Calculated properties

Crystal & Space group & Theory & Volume [Å^3/atom] \\
\hline
nickel titanium telluride (NiTiTe₂) & P3m1 & r²SCAN & 24.7 \\
CoNi₁₆Si₇O₃₂ & P1 & r2SCAN+U & 10.1 \\